According to HSE06@PBE, a two-dimensional crystal of PbCdTe2 (lead cadmium telluride) (space group R3m) (layer number N = 1) (remark: doubtful: the k-mesh, or the interpolation on it, may be too coarse) has an electron affinity of 4.27 eV. At the PBEsol level, the (100) surface of TiNbO4 (space group Cmmm) (16.6 Å film) shows a mean distance to the nearest neighbour of 1.930 Å, a distance between the film's outermost nuclei of 15.88 Å and a shortest distance between two atoms of 1.809 Å. At the rev-vdW-DF2 level, a two-dimensional crystal of BN (space group P-6m2) (2 ML) (remark: doubtful) shows an ionization potential of 6.04 eV. According to PBEsol, a neutral O-site vacancy (next to 1 Cu and 3 Ga) in Cu2InGaO4 (copper indium gallium oxide) (space group P-3m1) (32 atoms per supercell, pure elements as reference) has a formation energy of 4.33 eV. At the PBEsol level, the (110) facet of intermetallic NiCuAl (space group I4mm) (film thickness 12.3 Å) shows a mean distance to the nearest neighbour of 2.427 Å, a distance between the film's outermost nuclei of 10.50 Å and a shortest distance between two atoms of 2.348 Å. According to LDA, the (110) surface of CuBS2 (space group I-42d) (3.6 Å film) has an electron affinity of 3.86 eV. At the HSE06@PBE level, AlTaO4 (aluminum tantalum oxide) (space group I-4m2) shows a calculated band gap of 4.14 eV. According to MACE-MPA-0 (machine-learned potential), a neutral Te antisite on the Ge site (site 4 of 4) in ordered GeS0.25Te0.75 (space group Pm) (32 atoms per supercell, pure elements as reference) has a formation energy of 0.72 eV. At the r2SCAN+rVV10 level, FeI2 (space group P-3m1) shows a density of states within about 0.2 eV of the Fermi level of 0.887 states/eV per atom, a mean Fermi velocity of 1.386 10⁵ m/s, a spin polarisation near the Fermi level of -100 % and a largest spin moment on one atom of 3.505 μB. In experiments on FeI2 (P-3m1), the ordered moment is 3.7 μB (CdI2 type, for Fe). At the WC level, the (11-20) facet of InAlPAs (space group P3m1) (film thickness 8.2 Å) (remark: doubtful: it includes the strain energy of another functional's geometry) shows a surface energy of 0.64 J/m2. According to LDA, Mn3Co3AsP2 (space group P-62m) has a density of states within about 0.4 eV of the Fermi level of 0.780 states/eV per atom, a spin polarisation near the Fermi level of -22.93 % and a largest spin moment on one atom of 2.659 μB. At the MACE-MPA-0 (machine-learned potential) level, the (111) facet of K2S (potassium sulfide) (space group Fm-3m) (film thickness 4.2 Å) shows a surface energy of 0.19 J/m2. According to SevenNet-0 (machine-learned potential), a neutral N-site vacancy in Ti2CN (space group R-3m) (28 atoms per supercell, pure elements as reference) has a formation energy of 2.60 eV. According to PBE+D3(BJ), 2H-WSSe (space group P63mc) has a volume of 18.6 Å³/atom. At the rev-vdW-DF2 level, a B substitutional on Ge in GeSb2S4 (space group R3m) (1 of 4 replaced) shows a substitution energy of 0.56 eV. According to r2SCAN, BiTaNbGe2Sb (space group Imm2) (remark: doubtful: it includes the strain energy of another functional's geometry) has an energy of mixing from BiNb2Ge2Sb and BiTa2Ge2Sb in the P4mm structure of -1.138 meV/atom.